Computed values

- Si–H bond-breaking step for Si(OSiH3)(SiH3)2-H + HF in aqueous solution (Si native oxide cluster model), plus 3 explicit H2O, etchant conc. 1 M, proceeding associatively: ωB97M-V/SMD//B3LYP-D4 (remark: this method missed its lab check) Gibbs free energy of the reactant complex relative to the separated reactants at 25 °C 31.9 kJ/mol, ΔG‡(TS1) relative to separated reactants (Si–F formation + 2 H transfers, 25 °C) 51.5 kJ/mol, Gibbs energy of the addition intermediate at 25 °C measured from the isolated reactants 42.4 kJ/mol, Gibbs energy change from the separated reactants to transition state 2 (Si–H bond scission accompanied by hydrogen transfer) at 25 °C 71.5 kJ/mol, G(product complex) − G(separated reactants) at 25 °C -57.2 kJ/mol